With r2SCAN+rVV10, we obtain for H2O adsorbed on a full inhibitor layer of bis(dimethylamino)dimethylsilane (bound by SiMe2(NMe2)2 + H* → SiC4H12N* + C2H7N; 2.0 per nm²) on amorphous MoO3 with an OH density of 4.1 nm⁻², as a model of native Mo oxide (1.46 nm² periodic slab model) (remark: one patch of a glass that a learned potential made) a shortest distance from the molecule's O to the surface's Mo of 2.36 Å, a shortest distance from the molecule's H to the surface's O of 1.86 Å and a net Bader charge of the adsorbed molecule of 0.04 e.
With r2SCAN+rVV10, we obtain for MoO2Cl2 adsorbed on a full inhibitor layer of (dimethylamino)trimethylsilane (bound by SiMe3(NMe2) → SiC3H9* + C2H6N*; 1.1 per nm²) on molybdenum (110) surface with an ordered (2×1) oxygen adlayer in three-fold hollows at half-monolayer coverage (1.82 nm² periodic slab model) (remark: the inhibitors move aside, over an unknown barrier) a shortest distance from the molecule's O to the surface's Mo of 2.05 Å, a shortest distance from the molecule's Mo to the surface's Mo of 2.60 Å, a height of the precursor's Mo above the undisturbed layer's top heavy atom of -1.4 Å and a net Bader charge of the adsorbed molecule of -1.10 e.
Calculations on MoO2Cl2 adsorbed on bare β-Mo2N(001) (1.44 nm² periodic slab model) with r2SCAN+rVV10 (remark: r2SCAN+rVV10's magnetism here may be an artefact; the slab has a lower form) yield a shortest distance from the molecule's O to the surface's Mo of 1.97 Å, a shortest distance from the molecule's Cl to the surface's Mo of 2.47 Å, an elongation of the molecule's most stretched Mo-Cl bond on adsorption of 12 % and a net Bader charge of the adsorbed molecule of -1.68 e.